Computed values

With r²SCAN+U, we obtain for orthorhombic Ti2VO4 in Fdd2 a mass density of 4.71 g/cm3 and a formation energy with respect to competing phases of 49 meV per atom.

Calculations on rhombohedral ordered Ba0.5Sr0.5O in R-3m with r²SCAN+rVV10 yield a mass density of 5.64 g/cm3, a formation energy with respect to competing phases of 22 meV per atom and an E_coh per atom of 5.38 eV per atom.

Calculations on trigonal MgCdSeS in P3m1 with r²SCAN+rVV10 yield a mass density of 4.05 g/cm3, a formation energy with respect to competing phases of 64 meV per atom and an E_coh per atom of 3.38 eV per atom.

Calculations on β′-AgZn with r²SCAN yield a mass density of 9.27 g/cm3, an E_coh per atom of 2.19 eV per atom and a DOS at E_F of 0.235 per eV per atom.

Calculations on MnAl5 in R-3c (no spin) with r²SCAN yield a mass density of 3.73 g/cm3, an E_coh per atom of 3.57 eV per atom and a DOS at E_F of 0.343 per eV per atom.

With r²SCAN, we obtain for hexagonal LaNi4Ga in P-6m2 a mass density of 8.34 g/cm3, a formation energy with respect to competing phases of 35 meV per atom, an E_coh per atom of 4.60 eV per atom and a DOS at E_F of 0.56 per eV per atom.

Calculations on orthorhombic LiScSn2 in Cmcm with r²SCAN yield a mass density of 5.44 g/cm3, a formation energy with respect to competing phases of 267 meV per atom, an E_coh per atom of 3.26 eV per atom and a DOS at E_F of 0.43 per eV per atom.

With r²SCAN, we obtain for aluminate sodalite Sr4Al6O12S a mass density of 3.07 g/cm3, a formation energy with respect to competing phases of 9 meV per atom and an E_coh per atom of 6.10 eV per atom.

With r²SCAN+U, we obtain for karrooite (MgTi2O5) in Cmcm a mass density of 3.64 g/cm3. In the lab, MgTi2O5 (Cmcm) shows a density of 3.66 g/cm³ (theoretical full density).

With revTPSS, we obtain for D023 HfAl3 a mass density of 6.42 g/cm3 and a DOS at E_F of 0.29 per eV per atom. When HfAl3 (I4/mmm) is measured, the density is 6.31 g/cm³ (X-ray).

Calculations on tetragonal LiY2AlO in P4/mmm with r²SCAN yield a mass density of 4.07 g/cm3, a formation energy with respect to competing phases of -8 meV per atom, an E_coh per atom of 4.75 eV per atom and a DOS at E_F of 0.16 per eV per atom.

With r²SCAN, we obtain for alpha-Ga4GeO8 a mass density of 5.65 g/cm3, a formation energy with respect to competing phases of 1 meV per atom and an E_coh per atom of 4.94 eV per atom.

With r²SCAN+D4, we obtain for monoclinic Hf2Bi in C2/m a mass density of 13.42 g/cm3, a formation energy with respect to competing phases of -28 meV per atom and a DOS at E_F of 0.39 per eV per atom.

With r²SCAN+rVV10, we obtain for rhombohedral CdAlSbTe in R3m a mass density of 5.11 g/cm3, a formation energy with respect to competing phases of 15 meV per atom and an E_coh per atom of 2.96 eV per atom.

With r²SCAN, we obtain for alpha-SeO2 a mass density of 4.05 g/cm3, a formation energy with respect to competing phases of -206 meV per atom and an E_coh per atom of 3.44 eV per atom. In experiments on SeO2 (P42/mbc), the density is 4.161 g/cm³ (selenolite, tetragonal, 299 K, X-ray diffraction).

Calculations on AgMg2AlSe4 in Pmn21 with r²SCAN+rVV10 yield a mass density of 4.11 g/cm3, a formation energy with respect to competing phases of 10 meV per atom and an E_coh per atom of 3.75 eV per atom.

With r²SCAN, we obtain for rhombohedral Li7TaO6 in R3 a mass density of 4.22 g/cm3, a formation energy with respect to competing phases of 35 meV per atom and an E_coh per atom of 4.95 eV per atom.

With r²SCAN+rVV10, we obtain for orthorhombic Sc5SbSe4 in Immm a mass density of 5.20 g/cm3, a formation energy with respect to competing phases of 44 meV per atom, an E_coh per atom of 5.15 eV per atom and a DOS at E_F of 0.56 per eV per atom.

Calculations on orthorhombic MgSeO3 in Pnma with r²SCAN+rVV10 yield a mass density of 4.48 g/cm3, a formation energy with respect to competing phases of 17 meV per atom and an E_coh per atom of 4.43 eV per atom.

Calculations on Sc5SbTe5 in C2/m with r²SCAN yield a mass density of 5.42 g/cm3, a formation energy with respect to competing phases of 28 meV per atom, an E_coh per atom of 4.45 eV per atom and a DOS at E_F of 0.42 per eV per atom.

Calculations on rhombohedral Ag6SbF12 in R-3 with r²SCAN yield a mass density of 5.51 g/cm3, a formation energy with respect to competing phases of 34 meV per atom, an E_coh per atom of 3.18 eV per atom and a DOS at E_F of 0.35 per eV per atom.

With r²SCAN+rVV10, we obtain for monoclinic Fe5Ge2 in C2/m a mass density of 8.16 g/cm3, a formation energy with respect to competing phases of 56 meV per atom, an E_coh per atom of 4.71 eV per atom and a DOS at E_F of 0.52 per eV per atom.

With r²SCAN+rVV10, we obtain for Ti4NbTe8 in C2/m a mass density of 6.39 g/cm3, a formation energy with respect to competing phases of 28 meV per atom, an E_coh per atom of 4.35 eV per atom and a DOS at E_F of 0.38 per eV per atom.

With r²SCAN, we obtain for monoclinic CuInMo2O8 in C2/c a mass density of 6.04 g/cm3, a formation energy with respect to competing phases of -6 meV per atom and an E_coh per atom of 5.20 eV per atom.

Calculations on 3C-SiC with r²SCAN yield a mass density of 3.22 g/cm3 and an E_coh per atom of 6.44 eV per atom. Measurements on it find a density of 3.2 g/cm³ (cubic, 298 K) and a cohesive energy of 1185 kJ/mol, or 6.141 eV per atom (zinc blende).

Calculations on Hf2Rh in Fd-3m with r²SCAN yield a mass density of 13.12 g/cm3, a formation energy with respect to competing phases of -6 meV per atom, an E_coh per atom of 6.69 eV per atom and a DOS at E_F of 0.81 per eV per atom.

Calculations on CLYC (Cs2LiYCl6) with r²SCAN+rVV10 yield a mass density of 3.40 g/cm3, a formation energy with respect to competing phases of -28 meV per atom and an E_coh per atom of 4.08 eV per atom. In the lab, it shows a density of 3.31 g/cm³.

With r²SCAN, we obtain for hexagonal Mg3BN3 a mass density of 2.41 g/cm3, a formation energy with respect to competing phases of 16 meV per atom and an E_coh per atom of 4.71 eV per atom. Measurements on Mg3BN3 (P63/mmc) find a density of 2.39 g/cm³ (hexagonal, Mg3BN3(I), low-pressure phase).

Calculations on monoclinic ZnTiNb2O8 in P2 with r²SCAN+rVV10 yield a mass density of 5.41 g/cm3 and a formation energy with respect to competing phases of 12 meV per atom.

With r²SCAN+U, we obtain for monoclinic CaFeO(AsO4) in C2/c a mass density of 4.28 g/cm3 and a formation energy with respect to competing phases of 12 meV per atom.

With GGA-PBEsol, we obtain for rhombohedral Hf2Ta2C3 in R-3m a mass density of 13.98 g/cm3, a formation energy with respect to competing phases of 2 meV per atom and a DOS at E_F of 0.23 per eV per atom.

Calculations on O3-NaScO2 with r²SCAN yield a mass density of 3.58 g/cm3 and an E_coh per atom of 5.81 eV per atom.